- an O vacancy with added 2 H near the interface of amorphous Al2O3 on amorphous SiO2, 1.7 Å into the amorphous SiO2 from interface 1: HSE06 (remark: one site in one model; not checked against measurements) interstitial-H binding energy (positive if bound) relative to 2 separate H_i 4.3 Å into amorphous SiO2, Fermi energy at the a-Al2O3 gap center 1.49 eV, binding energy of 2 H atoms relative to separate interstitials 4.3 Å into amorphous SiO2 (positive if bound), Fermi level at the amorphous Al2O3 conduction-band edge -0.51 eV